Simulation summary

Q: What does BEEF-vdW give for CoSr$_{2}$B$_{2}$O$_{6}$ (space group No. 12)?
A: The maximum atom-resolved spin moment is 2.622 Bohr magnetons.

Q: What does r2SCAN+D3(BJ) give for CuSiO$_{3}$ (space group No. 51) (-1.6% biaxial strain in the (001) plane) (remark: not the ground state)?
A: The maximum atom-resolved spin moment is 0.693 Bohr magnetons, the strain energy is 3.566 meV atom⁻¹ and the average in-plane stress (tensile positive) is -3.080 GPa.

Task: estimate the PBE0 result for EuHCl (space group No. 129) (+1% uniaxial strain along [110]).
Answer: maximum atom-resolved spin moment 6.817 Bohr magnetons

Q: What does TM give for Mn5SeTe4 (space group I-4m2) (remark: not the ground state)?
A: The maximum atom-resolved spin moment is 4.424 Bohr magnetons.

Q: What does BEEF-vdW give for GdSH (space group No. 129) (at 4 GPa)?
A: The maximum atom-resolved spin moment is 6.758 Bohr magnetons.

Q: What does LAK give for Ag2MnSeO6 (space group R3)?
A: The maximum atom-resolved spin moment is 2.890 Bohr magnetons.

Q: What does GGA-PBEsol give for NpH3 (space group P-3m1) (remark: doubtful: the result may have an error that comes from the set-up or the analysis)?
A: The maximum atom-resolved spin moment is 2.737 Bohr magnetons.

Task: estimate the DD-RSH-CAM result for MnSrF$_{6}$ (space group No. 149).
Answer: maximum atom-resolved spin moment 3.111 Bohr magnetons

Q: What does GGA-PBEsol give for DyAgCu4 (space group F-43m) (+2% biaxial strain in the (111) plane, other dimensions held)?
A: The maximum atom-resolved spin moment is 4.753 Bohr magnetons and the average in-plane stress (tensile positive) is 4.728 GPa.

Task: estimate the HSE result for RhMnCl$_{6}$ (space group No. 5) (spins parallel).
Answer: maximum atom-resolved spin moment 3.909 Bohr magnetons

Q: What does AK13 give for FeBaSb$_{2}$O$_{6}$ (space group No. 146)?
A: The maximum atom-resolved spin moment is 3.724 Bohr magnetons.

Task: estimate the GGA-PBEsol result for MnSr$_{2}$O$_{3}$ (space group No. 15) (+2% biaxial strain in the (001) plane, other dimensions held) (remark: not the ground state).
Answer: maximum atom-resolved spin moment 4.128 Bohr magnetons, strain energy 6.749 meV atom⁻¹ and average in-plane stress (tensile positive) 3.639 GPa

Q: What does r²SCAN give for MgMn7S4Se4 (space group P3m1) (remark: not the ground state)?
A: The maximum atom-resolved spin moment is 4.497 Bohr magnetons.

Task: estimate the r²SCAN result for CoZnMg$_{2}$F$_{8}$ (space group No. 2) (+3.38% shear strain between [100] and [001]).
Answer: maximum atom-resolved spin moment 2.765 Bohr magnetons, strain energy 3.257 meV atom⁻¹ and shear stress component 2.746 GPa

Task: estimate the GGA-PBEsol result for C$_{8}$H$_{5}$NiS$_{5}$ (space group No. 4) (at 3 GPa).
Answer: maximum atom-resolved spin moment 0.336 Bohr magnetons

Q: What does B1WC give for ReCaF$_{6}$ (space group No. 148) (-0.8% uniaxial strain along [0001])?
A: The maximum atom-resolved spin moment is 2.597 Bohr magnetons and the median photon energy of the optical transitions is 12.97 eV.